[PBEsol on r2SCAN geometries] added Ru atom in a-Si₂N₂O, defect charge 0, energetically preferred site of each cell, arithmetic mean over cells (remark: not checked against measurements; a learned potential made the glass; the guest binds to a flaw of the glass in some cells; the glass settled further in some cells; this method may prefer other sites): solution energy relative to bulk Ru = 2.82 eV, incorporation energy relative to an isolated Ru atom = -4.95 eV
[DFT (PBEsol)] B2 RuAl, Ta_{Ru} center (remark: not checked against measurements): hydrostatic strain-induced shift in formation energy at ΔV/V = -1.5% = 143 meV, hydrostatic strain-induced shift in formation energy at ΔV/V = +1.5% = -140 meV, ΔE_f at -2% biaxial strain in the (001) plane = 189 meV, ΔE_f at +2% biaxial strain in the (001) plane = -202 meV, strain-induced shift in formation energy, uniaxial stress along [100], ε = -1% = 32 meV, strain-induced shift in formation energy, uniaxial stress along [100], ε = +1% = -35 meV
[DD-r2SCAN] zinc-blende SiGe, Hᵢ center, ordered alloy, ground-state structure in each charge state (remark: not checked against measurements): (+1/-1) defect level above the top of the valence band = 0.46 eV, pressure coefficient of ε(+1/-1) − E_V = -28 meV/GPa, pressure coefficient of E_C − ε(+1/-1) = 12 meV/GPa
[ωB97M-V//PBE0-D3(BJ)] gas-phase reaction Cr(CO)5(NMe3) → Cr(CO)5 + NMe3 (remark: this method missed its lab check): ΔH_diss(298 K) of the bond = 120.4 kJ mol⁻¹, Gibbs free energy of reaction at 298 K and 1 bar = 64 kJ mol⁻¹, Gibbs free energy of reaction at 500 K and 1 bar = 25 kJ mol⁻¹, Gibbs free energy of reaction at 700 K and 1 bar = -14 kJ mol⁻¹
[ωB97M-V/SMD//B3LYP-D4] intermediate in the aqueous cleavage of the Si-O bond of Si(CH3)(OH)2-OSiH3 (a cluster model of a low-k organosilicate) by OH⁻ with N(CH3)4⁺, 3 further explicit waters, etchant at 1 mol/L, its parts already together, associative path; at this point: adduct: WBI(Si–O_leaving) = 0.50, IAO atomic charge at the Si centre = 1.76 e, IAO-derived partial atomic charge on the O being displaced = -1.04 e
[HSE06 hybrid DFT] β-Si3N4 (P63/m), Pt on Si's site, charge +1, spin 1/2, about Cs symmetry, nucleus: N with 2 Si at 1.76 Å and 1 Pt at 2.00 Å, 2.0 Å from the atom with the most spin: p-orbital spin population in the atom's PAW sphere = 0.064 electrons
[r2SCAN meta-GGA] hexagonal Ru (P6₃/mmc), stretched along [0001] with all other stress components relaxed to a constant 2 GPa hydrostatic tension, stress and strain in excess of their hydrostatic values (remark: past the first instability in r2SCAN): transverse strain ε_⊥ orthogonal to [2-1-10] and the load under an applied tensile strain of 7.5% = -1.3 %, transverse strain ε_⊥ orthogonal to [2-1-10] and the load under an applied tensile strain of 10% = -1.7 %, transverse strain ε_⊥ orthogonal to [2-1-10] and the load under an applied tensile strain of 12.5% = -2.0 %, transverse strain ε_⊥ orthogonal to [2-1-10] and the load under an applied tensile strain of 15% = -2.4 %, transverse strain ε_⊥ orthogonal to [2-1-10] and the load under an applied tensile strain of 17.5% = -2.8 %, transverse strain ε_⊥ orthogonal to [2-1-10] and the load under an applied tensile strain of 20% = -3.2 %
[scalar-relativistic ωB97M-V] an isolated pair of neutral Rb and Hf atoms, lowest electronic state found, classical scattering by the repulsive part of the potential, by centre-of-mass energy (remark: not checked against measurements): MTCS at 100 eV = 5.18 Å², MTCS at 300 eV = 3.23 Å², MTCS at 1000 eV = 1.79 Å², MTCS at 3000 eV = 0.995 Å²
[ωB97M-V/SMD//B3LYP-D4] aqueous cleavage of the Si-O bond of Si(OH)-O at a corner of the cage Si4O6, whose other corners bear H (a cluster model of SiO2) by acid hydrolysis with H3O⁺, 3 additional explicit water molecules, 1 M etchant, associative mechanism (remark: this method missed its lab check; probably too high, as the hydronium must stay beside the bond): gas-phase electronic energy term in the Gibbs free energy barrier ΔG‡ at 25 °C = -28.1 kJ mol⁻¹, continuum solvation term of the activation Gibbs energy ΔG‡ at 25 °C = 35.4 kJ mol⁻¹, zero-point energy contribution to the Gibbs free energy of activation at 25 °C = 3.4 kJ mol⁻¹, thermal enthalpy contribution to ΔG‡ at 25 °C = -2.6 kJ mol⁻¹, contribution of the entropy of activation to ΔG‡ at 25 °C (−TΔS‡) = 59.7 kJ mol⁻¹
[DFT (PBEsol)] pseudomorphic Ti film on the bare ZrN(100) surface (remark: the same calculation in r2SCAN+rVV10 missed its lab check on wetting): energy change per atom on transferring metal from its unstrained bulk to monolayer 1 (negative when it wets) = 0.32 eV, energy change per atom on transferring metal from its unstrained bulk to monolayer 2 = -0.23 eV, energy change per atom on transferring metal from its unstrained bulk to monolayer 3 = 0.07 eV, difference in surface energy between the 1 ML-covered and clean substrate, film atoms referenced to the bulk metal = 0.50 J m-2, cohesive energy per atom of the first monolayer on the substrate, including film–substrate bonding, vs. free atoms (positive = bound) = 5.50 eV
[DFT-LDA] anatase-type TiO₂ containing 2 oxygen vacancies and 4 Ti-site In for every 8 formula units, most stable configuration found, cell and ions fully relaxed, C2/m symmetry, ideal anatase axes (a ≤ b), single-domain response at fixed strain, T = 0 K (remark: the same calculation in r2SCAN+rVV10 missed its lab check; the anatase cell is partly reconstructed): lowest principal static dielectric constant = 11.0, median eigenvalue of the static permittivity tensor ε_s = 11.6, largest principal zero-frequency dielectric constant = 17.9
[RPBE + a Boltzmann size-effect model] D022 Al₃Hf, TiAl3 prototype, tI8, grain-boundary-free, fully diffuse surfaces, orientationally averaged (remark: not checked against measurements; its bulk resistivity comes from a calculation that missed its lab check): resistivity of a 5 nm wide square wire at 295 K = 40.4 uOhm cm, resistivity of a 10 nm wide square wire at 295 K = 25.4 uOhm cm, resistivity of a 20 nm wide square wire at 295 K = 17.8 uOhm cm, resistivity of a 50 nm wide square wire at 295 K = 13.2 uOhm cm
[r2SCAN meta-GGA] InGaZnO₄ in the amorphous phase, Ga atom (neighbours O at 1.84, 1.84, 1.86 and 1.88 Å; nearest metal Ga at 2.98 Å; 2.39 Å from the defect) at interstitial H (charge +1; as a hydroxyl; nearest metals Ga at 2.4 Å, Zn at 2.5 Å, Zn at 2.7 Å, Zn at 2.8 Å and Ga at 2.9 Å) (remark: such values missed their lab check; a learned potential made the glass; includes a lasting rearrangement of the glass): ⁷¹Ga QCC (C_Q) = 13.8 MHz, quadrupolar asymmetry parameter η_Q = 0.59
[ωB97X-D3(BJ)] ligand redistribution SiH₂I₂(g) + SiH₃N(CH₃)₂(g) → SiHI₂N(CH₃)₂(g) + SiH₄(g): singlet TS entropy relative to isolated reactants (T = 298 K, p = 1 bar) = -199.7 J/(mol K), vibrational zero-point component of Δ‡H on the singlet PES referenced to the separated reactants = 7.7 kJ mol⁻¹
[r2SCAN meta-GGA] monoclinic Ga₂O₃, (Zn_{Ga}–Hᵢ) defect complex, q = 0, 4-fold coordinated Ga site, host Ga–O bond lengths 1.84–1.87 Å: O Bader charge averaged over 2 atoms located 2.9 Å from the center of the defect = -1.31 e, Bader charge on a single Ga atom at 2.9 Å from the defect centre = 1.99 e, Bader charge on a single Ga atom at 3.0 Å from the defect centre = 1.90 e, Bader charge on a single O atom at 3.6 Å from the defect centre = -1.31 e, Bader charge on a single Ga atom at 3.7 Å from the defect centre = 1.90 e, Bader charge on a single Ga atom at 3.8 Å from the defect centre = 1.90 e
[transition-state theory on rev-vdW-DF2//r2SCAN+rVV10] native oxide of tungsten, modeled as amorphous WO₃ with 4.1 OH per nm², reaction O-H* + Ru(cymene)(chd) → O-Ru(chd)(cymene·H)* (Ru(cymene)(chd) = (1,3-cyclohexadiene)(p-cymene)ruthenium), in-plane cell area 1.46 nm², pressure of the gas 10 Pa (remark: this method missed its lab check on sticking probabilities; a lower path may exist; an electron probably moves on adsorption; one patch of a glass that a learned potential made; the adsorbed molecule is an ion; the product can fall back, so it assumes a further step that takes 1 s): log10(net TOF / s⁻¹) at 150 °C, without competing reactions = -10.7, log10(net TOF / s⁻¹) at 250 °C, without competing reactions = -8.9, log10(net TOF / s⁻¹) at 350 °C, without competing reactions = -8.3, log10(net TOF / s⁻¹) at 450 °C, without competing reactions = -9.2